| formula | case | method | remark | total EI cross section (10 eV) [Å²] | total EI cross section (12 eV) [Å²] | total EI cross section (15 eV) [Å²] | total EI cross section (20 eV) [Å²] | total EI cross section (30 eV) [Å²] | total EI cross section (50 eV) [Å²] |
|---|---|---|---|---|---|---|---|---|---|
| gaseous Mg(SH)2 | name: bis(sulfanyl)magnesium | binary-encounter-Bethe (BEB) theory on Hartree-Fock orbitals with an ωB97M-V threshold | not checked against measurements | 0.122 | 1.19 | 3.20 | 6.16 | 9.36 | 11.2 |
| gaseous Mo(CO)5(N2) | name: pentacarbonyl(dinitrogen)molybdenum | binary-encounter-Bethe (BEB) theory on Hartree-Fock orbitals with an ωB97M-V threshold | not checked against measurements; its ionization threshold is unsure; Hartree-Fock's electronic state may differ from DFT's | 0.859 | 1.84 | 3.06 | 5.68 | 11.9 | 17.9 |
| gaseous iPr-amd | name: the neutral radical of the N,N'-diisopropylacetamidinato ligand | binary-encounter-Bethe (BEB) theory on Hartree-Fock orbitals with an ωB97M-V threshold | not checked against measurements | 0.0967 | 0.412 | 1.92 | 6.85 | 14.7 | 21.6 |
| gaseous Mg(OH)(OiPr) | name: hydroxo(isopropoxo)magnesium | binary-encounter-Bethe (BEB) theory on Hartree-Fock orbitals with an ωB97M-V threshold | not checked against measurements | 0.138 | 0.611 | 1.89 | 4.89 | 9.37 | 13.2 |
| gaseous BH(OH) | name: hydrido(hydroxo)boron | binary-encounter-Bethe (BEB) theory on Hartree-Fock orbitals with an ωB97M-V threshold | not checked against measurements | 0.198 | 0.418 | 0.685 | 1.46 | 2.73 | 3.80 |
| gaseous TiCl(NH2)3 | name: triamidochlorotitanium | binary-encounter-Bethe (BEB) theory on Hartree-Fock orbitals with an ωB97M-V threshold | not checked against measurements; Hartree-Fock's electronic state may differ from DFT's | 0.0337 | 0.463 | 2.00 | 5.13 | 9.48 | 13.2 |
| gaseous AlMe2(GeH3) | name: (germyl)dimethylaluminium | binary-encounter-Bethe (BEB) theory on Hartree-Fock orbitals with an ωB97M-V threshold | not checked against measurements | 0.204 | 0.800 | 2.55 | 6.17 | 10.7 | 13.7 |
| gaseous PH2Me | name: methylphosphine | binary-encounter-Bethe (BEB) theory on Hartree-Fock orbitals with an ωB97M-V threshold | not checked against measurements | 0.0686 | 0.482 | 1.29 | 3.05 | 5.45 | 7.18 |
| gaseous YCl2(NEtMe) | name: dichloro(ethylmethylamido)yttrium | binary-encounter-Bethe (BEB) theory on Hartree-Fock orbitals with an ωB97M-V threshold | not checked against measurements; Hartree-Fock's electronic state may differ from DFT's | 0.282 | 0.670 | 3.02 | 7.70 | 14.1 | 19.3 |
| gaseous Ti(NMe2)(OH)3 | name: (dimethylamido)trihydroxotitanium | binary-encounter-Bethe (BEB) theory on Hartree-Fock orbitals with an ωB97M-V threshold | not checked against measurements; Hartree-Fock's electronic state may differ from DFT's | 0.272 | 0.601 | 1.54 | 4.60 | 9.66 | 14.3 |
| gaseous GeMe3(SiMe3) | name: trimethyl(trimethylsilyl)germane | binary-encounter-Bethe (BEB) theory on Hartree-Fock orbitals with an ωB97M-V threshold | not checked against measurements | 0.341 | 1.10 | 3.13 | 9.04 | 17.2 | 23.4 |
| gaseous SiH3(NHtBu) | name: (tert-butylamino)silane | binary-encounter-Bethe (BEB) theory on Hartree-Fock orbitals with an ωB97M-V threshold | not checked against measurements | 0.186 | 0.501 | 1.78 | 5.49 | 11.2 | 15.8 |
| gaseous GeFI | name: fluoroiodogermylene | binary-encounter-Bethe (BEB) theory on Hartree-Fock orbitals with an ωB97M-V threshold | not checked against measurements | 0.0594 | 1.00 | 2.56 | 4.73 | 7.40 | 9.09 |
| gaseous Ge(SiH3)2 | name: bis(silyl)germanium | binary-encounter-Bethe (BEB) theory on Hartree-Fock orbitals with an ωB97M-V threshold | not checked against measurements | 0.561 | 1.63 | 3.64 | 6.99 | 11.1 | 13.2 |
| gaseous SbH2Br | name: bromodihydridoantimony | binary-encounter-Bethe (BEB) theory on Hartree-Fock orbitals with an ωB97M-V threshold | not checked against measurements | 0.0633 | 0.668 | 2.37 | 4.90 | 7.80 | 9.47 |
| gaseous CrI3 | name: chromium triiodide | binary-encounter-Bethe (BEB) theory on Hartree-Fock orbitals with an ωB97M-V threshold | not checked against measurements; its ionization threshold is unsure; Hartree-Fock's electronic state may differ from DFT's | 0.238 | 2.12 | 5.47 | 10.1 | 15.1 | 17.9 |
| gaseous MoClI | name: chloroiodomolybdenum | binary-encounter-Bethe (BEB) theory on Hartree-Fock orbitals with an ωB97M-V threshold | not checked against measurements; Hartree-Fock's electronic state may differ from DFT's | 0.175 | 1.10 | 3.36 | 6.73 | 10.5 | 12.9 |
| gaseous TaH2Cl | name: chlorodihydridotantalum | binary-encounter-Bethe (BEB) theory on Hartree-Fock orbitals with an ωB97M-V threshold | not checked against measurements; Hartree-Fock's electronic state may differ from DFT's | 0.404 | 0.826 | 2.18 | 4.63 | 7.41 | 9.17 |
| gaseous GaH2(OtBu) | name: (tert-butoxo)dihydridogallium | binary-encounter-Bethe (BEB) theory on Hartree-Fock orbitals with an ωB97M-V threshold | not checked against measurements | 0.0242 | 0.300 | 1.45 | 4.78 | 9.84 | 14.3 |
| gaseous TeI4 | name: tellurium tetraiodide | binary-encounter-Bethe (BEB) theory on Hartree-Fock orbitals with an ωB97M-V threshold | not checked against measurements | 0.709 | 3.36 | 8.25 | 14.9 | 21.8 | 25.5 |
| gaseous InCl(NH3) | name: amminechloroindium | binary-encounter-Bethe (BEB) theory on Hartree-Fock orbitals with an ωB97M-V threshold | not checked against measurements | 0.336 | 1.05 | 2.66 | 4.98 | 7.93 | 10.3 |
| gaseous CrI2 | name: chromium diiodide | binary-encounter-Bethe (BEB) theory on Hartree-Fock orbitals with an ωB97M-V threshold | not checked against measurements; its ionization threshold is unsure; Hartree-Fock's electronic state may differ from DFT's | 0.0941 | 1.61 | 4.50 | 8.03 | 11.8 | 13.8 |
| gaseous SiCl3(NEtMe) | name: trichloro(ethylmethylamino)silane | binary-encounter-Bethe (BEB) theory on Hartree-Fock orbitals with an ωB97M-V threshold | not checked against measurements | 0.135 | 0.425 | 1.95 | 6.70 | 13.8 | 19.8 |
| gaseous ScH(vinyl)2 | name: hydridodivinylscandium | binary-encounter-Bethe (BEB) theory on Hartree-Fock orbitals with an ωB97M-V threshold | not checked against measurements; Hartree-Fock's electronic state may differ from DFT's | 0.134 | 1.15 | 3.08 | 6.10 | 10.2 | 13.3 |
| gaseous BiCl2 | name: bismuth dichloride | binary-encounter-Bethe (BEB) theory on Hartree-Fock orbitals with an ωB97M-V threshold | not checked against measurements | 0.235 | 0.564 | 2.21 | 5.00 | 8.35 | 10.7 |
| gaseous WFCl4 | name: tetrachlorofluorotungsten | binary-encounter-Bethe (BEB) theory on Hartree-Fock orbitals with an ωB97M-V threshold | not checked against measurements; Hartree-Fock's electronic state may differ from DFT's | 0.0576 | 0.202 | 1.34 | 4.96 | 10.3 | 14.9 |
| gaseous InO2 | name: indium dioxide | binary-encounter-Bethe (BEB) theory on Hartree-Fock orbitals with an ωB97M-V threshold | not checked against measurements | 0.0193 | 0.198 | 0.821 | 2.05 | 3.77 | 5.69 |
| gaseous Sb(iPr)Cl2 | name: dichloro(isopropyl)antimony | binary-encounter-Bethe (BEB) theory on Hartree-Fock orbitals with an ωB97M-V threshold | not checked against measurements | 0.159 | 0.597 | 2.48 | 6.79 | 12.7 | 17.4 |
| gaseous SnCl2Br | name: bromodichlorotin | binary-encounter-Bethe (BEB) theory on Hartree-Fock orbitals with an ωB97M-V threshold | not checked against measurements | 0.0575 | 0.283 | 2.01 | 5.56 | 9.88 | 13.0 |
| gaseous Si3Cl8 | name: octachlorotrisilane | binary-encounter-Bethe (BEB) theory on Hartree-Fock orbitals with an ωB97M-V threshold | not checked against measurements | 0.0113 | 0.345 | 2.53 | 9.87 | 20.3 | 28.8 |
| gaseous OsCl | name: osmium monochloride | binary-encounter-Bethe (BEB) theory on Hartree-Fock orbitals with an ωB97M-V threshold | not checked against measurements; its ionization threshold is unsure; Hartree-Fock's electronic state may differ from DFT's | 0.200 | 0.725 | 2.05 | 4.29 | 6.91 | 8.76 |
| gaseous Ni(MeCp)(OH) | name: hydroxo(methylcyclopentadienyl)nickel | binary-encounter-Bethe (BEB) theory on Hartree-Fock orbitals with an ωB97M-V threshold | not checked against measurements; its ionization threshold is unsure; Hartree-Fock's electronic state may differ from DFT's | 0.373 | 1.03 | 2.32 | 5.46 | 10.4 | 15.1 |